formula; space group; system; method; remark; result
NaAg₂TlCl₆; R3; -; WC; doubtful; hole mass (harmonic mean over directions) 1.697 m_e
YCo2Ag; P4/mmm; on the lattice of ScCo2Ag; r²SCAN+SOC; -; "density of states within about 0.2 eV of the Fermi level 0.595 states/eV per atom; largest spin moment on one atom 1.130 μB; largest orbital moment on one atom, in size 0.069 μB"
Mg₂Zn₂S₃Te; R3m; (0001) in-plane biaxial strain of +1.5%; M05; -; calculated smallest direct gap 2.244 eV
MgAl₂B₆; P6/mmm; -; HSE06; -; formation energy -0.12 eV/atom
Ba₂YAg₅S₆; C2/m; (010) in-plane biaxial strain of +1%; HSE06; -; calculated smallest direct gap 2.311 eV
Cu₂GaBS₄; I4̄2m; -; LDA; doubtful; electron effective mass 0.22 m_e
InGaAl2Sb4; Pmm2; -; r2SCAN; -; "density 4.919 g/cm³; mean distance to the nearest neighbour 2.684 Å; lattice constant a 4.425 Å; lattice constant b 8.867 Å; lattice constant c 6.242 Å; mean distance from the Sb site to its 4 nearest neighbours 2.711 Å"
wurtzite BeS; P63mc; -0.75% biaxial strain in the (11-20) plane; LDA; -; "energy relative to the unstrained cell 1.255 meV/atom; mean in-plane stress, positive in tension -1.750 GPa"
Li₃YAs₂; P3̄m1; -; MS2; -; volume 17.2 Å³/atom
Na₂Li₄PSb; Pmm2; -; PBEsol; doubtful; static dielectric constant 13.9
In₂GaAlSb₄; Pm; -; HSE06; -; volume 32.0 Å³/atom
SrCo₂Ge₂; I4/mmm; -; r²SCAN+rVV10; -; density of states within about 0.2 eV of the Fermi level 0.360 states/eV per atom